TiCoNi2 (space group P4/mmm), +2% biaxial strain in the (001) plane by PBEsol+DMFT => largest local d moment surviving at long times in the paramagnet 0.352 Bohr magnetons, maximum short-time (τ = 0) d-shell moment 1.613 Bohr magnetons, quasiparticle mass enhancement 1/Z 1.580
μ-Ta7Co6 by PBEsol+DMFT => largest local d moment surviving at long times in the paramagnet 0.163 Bohr magnetons, maximum short-time (τ = 0) d-shell moment 1.465 Bohr magnetons, quasiparticle mass enhancement 1/Z 1.185
MnCoBi3 (space group Cmmm), +5.4% shear strain between [001] and [010] by PBEsol+DMFT => largest local d moment surviving at long times in the paramagnet 3.742 Bohr magnetons, maximum short-time (τ = 0) d-shell moment 3.848 Bohr magnetons
PtNi7 (space group P-6m2), +1.5% uniaxial strain along [11-20] by PBEsol+DMFT => largest local d moment surviving at long times in the paramagnet 0.442 Bohr magnetons, maximum short-time (τ = 0) d-shell moment 1.050 Bohr magnetons, quasiparticle mass enhancement 1/Z 2.261
Co2NiAl2 (space group R3m) by PBEsol+DMFT => largest local d moment surviving at long times in the paramagnet 0.736 Bohr magnetons, maximum short-time (τ = 0) d-shell moment 1.519 Bohr magnetons, quasiparticle mass enhancement 1/Z 2.175
VAl4 (space group Im-3m) by PBEsol+DMFT => largest local d moment surviving at long times in the paramagnet 0.906 Bohr magnetons, maximum short-time (τ = 0) d-shell moment 2.017 Bohr magnetons, quasiparticle mass enhancement 1/Z 1.562
AuVS2 (space group R-3m) by PBEsol+DMFT => largest local d moment surviving at long times in the paramagnet 0.561 Bohr magnetons, maximum short-time (τ = 0) d-shell moment 1.944 Bohr magnetons, quasiparticle mass enhancement 1/Z 1.489
ScIrCo2 (space group P4/mmm) by PBEsol+DMFT => largest local d moment surviving at long times in the paramagnet 0.563 Bohr magnetons, maximum short-time (τ = 0) d-shell moment 1.539 Bohr magnetons, quasiparticle mass enhancement 1/Z 1.707
MnRh2Ga (space group I4/mmm), on the lattice of VRh2Ga by PBEsol+DMFT => largest local d moment surviving at long times in the paramagnet 3.564 Bohr magnetons, maximum short-time (τ = 0) d-shell moment 3.738 Bohr magnetons
Hf2NbSe2Te4 (space group P3m1), +1.5% biaxial strain in the (0001) plane by PBEsol+DMFT => largest local d moment surviving at long times in the paramagnet 0.298 Bohr magnetons, maximum short-time (τ = 0) d-shell moment 1.795 Bohr magnetons, quasiparticle mass enhancement 1/Z 1.147
Cr2Mn4Al3 (space group P-3m1) by PBEsol+DMFT => largest local d moment surviving at long times in the paramagnet 0.320 Bohr magnetons, maximum short-time (τ = 0) d-shell moment 1.969 Bohr magnetons, quasiparticle mass enhancement 1/Z 1.412
Fe2BiSbO8 (space group Immm) by PBEsol+DMFT => largest local d moment surviving at long times in the paramagnet 4.700 Bohr magnetons, maximum short-time (τ = 0) d-shell moment 4.728 Bohr magnetons
VFe2Ni3 (space group P4/mmm), +1.6% biaxial strain in the (001) plane by PBEsol+DMFT => largest local d moment surviving at long times in the paramagnet 2.186 Bohr magnetons, maximum short-time (τ = 0) d-shell moment 2.562 Bohr magnetons
VRu4Ge3 (space group I4/mmm) by PBEsol+DMFT => largest local d moment surviving at long times in the paramagnet 0.793 Bohr magnetons, maximum short-time (τ = 0) d-shell moment 1.874 Bohr magnetons, quasiparticle mass enhancement 1/Z 1.596
VPt7 (space group Fm-3m), at 8 GPa by PBEsol+DMFT => largest local d moment surviving at long times in the paramagnet 1.257 Bohr magnetons, maximum short-time (τ = 0) d-shell moment 2.208 Bohr magnetons, quasiparticle mass enhancement 1/Z 1.405
WIr3Co2 (space group C2/m), -1.5% uniaxial strain along [001] by PBEsol+DMFT => largest local d moment surviving at long times in the paramagnet 0.459 Bohr magnetons, maximum short-time (τ = 0) d-shell moment 1.541 Bohr magnetons, quasiparticle mass enhancement 1/Z 1.444
VNiAs (space group Pnma), +3% uniaxial strain along [100] by PBEsol+DMFT => largest local d moment surviving at long times in the paramagnet 0.300 Bohr magnetons, maximum short-time (τ = 0) d-shell moment 1.936 Bohr magnetons, quasiparticle mass enhancement 1/Z 1.365
WFeNi6 (space group P4/mmm) by PBEsol+DMFT => largest local d moment surviving at long times in the paramagnet 2.648 Bohr magnetons, maximum short-time (τ = 0) d-shell moment 2.803 Bohr magnetons
NbNi5Pd3 (space group Imm2) by PBEsol+DMFT => largest local d moment surviving at long times in the paramagnet 0.337 Bohr magnetons, maximum short-time (τ = 0) d-shell moment 1.747 Bohr magnetons, quasiparticle mass enhancement 1/Z 1.988
MnAu2Ga (space group Pmmm) by PBEsol+DMFT => largest local d moment surviving at long times in the paramagnet 3.652 Bohr magnetons, maximum short-time (τ = 0) d-shell moment 3.763 Bohr magnetons
Co3Pd2 (space group P4/mmm), on the lattice of Co3Ni2 by PBEsol+DMFT => largest local d moment surviving at long times in the paramagnet 1.177 Bohr magnetons, maximum short-time (τ = 0) d-shell moment 1.712 Bohr magnetons, quasiparticle mass enhancement 1/Z 2.485
Ni7Sn (space group Fm-3m), at 1.5 GPa by PBEsol+DMFT => largest local d moment surviving at long times in the paramagnet 0.292 Bohr magnetons, maximum short-time (τ = 0) d-shell moment 1.050 Bohr magnetons, quasiparticle mass enhancement 1/Z 2.033
Ta2RuPt (space group Cmmm) by PBEsol+DMFT => largest local d moment surviving at long times in the paramagnet 0.027 Bohr magnetons, maximum short-time (τ = 0) d-shell moment 1.486 Bohr magnetons, quasiparticle mass enhancement 1/Z 1.026
Ca2ReRh3 (space group R-3m) by PBEsol+DMFT => largest local d moment surviving at long times in the paramagnet 0.020 Bohr magnetons, maximum short-time (τ = 0) d-shell moment 1.158 Bohr magnetons, quasiparticle mass enhancement 1/Z 1.062
TlMnF3 (space group Pm-3m), +2% uniaxial strain along [001], other dimensions held by PBEsol+DMFT => largest local d moment surviving at long times in the paramagnet 4.906 Bohr magnetons, maximum short-time (τ = 0) d-shell moment 4.916 Bohr magnetons
Pt2NiPdTe8 (space group P-1) by PBEsol+DMFT => largest local d moment surviving at long times in the paramagnet 0.029 Bohr magnetons, maximum short-time (τ = 0) d-shell moment 0.719 Bohr magnetons, quasiparticle mass enhancement 1/Z 1.009
CrTa4NbC6 (space group P2/m) by PBEsol+DMFT => largest local d moment surviving at long times in the paramagnet 1.545 Bohr magnetons, maximum short-time (τ = 0) d-shell moment 2.368 Bohr magnetons
VZrInAl (space group P4mm) by PBEsol+DMFT => largest local d moment surviving at long times in the paramagnet 0.725 Bohr magnetons, maximum short-time (τ = 0) d-shell moment 2.088 Bohr magnetons, quasiparticle mass enhancement 1/Z 1.395
VSe3 (space group Cmcm), at 1 GPa by PBEsol+DMFT => largest local d moment surviving at long times in the paramagnet 0.135 Bohr magnetons, maximum short-time (τ = 0) d-shell moment 1.808 Bohr magnetons, quasiparticle mass enhancement 1/Z 1.110
C11b NbSi2, +2.25% shear strain between [100] and [001] by PBEsol+DMFT => largest local d moment surviving at long times in the paramagnet 0.053 Bohr magnetons, maximum short-time (τ = 0) d-shell moment 1.720 Bohr magnetons, quasiparticle mass enhancement 1/Z 1.063
SrFeCr2O8 (space group P-3m1), -2% uniaxial strain along [11-20] by PBEsol+DMFT => largest local d moment surviving at long times in the paramagnet 4.568 Bohr magnetons, maximum short-time (τ = 0) d-shell moment 4.619 Bohr magnetons
CaNi2Sb2 (space group I4/mmm), on the lattice of SrNi2Sb2 by PBEsol+DMFT => largest local d moment surviving at long times in the paramagnet 0.047 Bohr magnetons, maximum short-time (τ = 0) d-shell moment 0.924 Bohr magnetons, quasiparticle mass enhancement 1/Z 1.246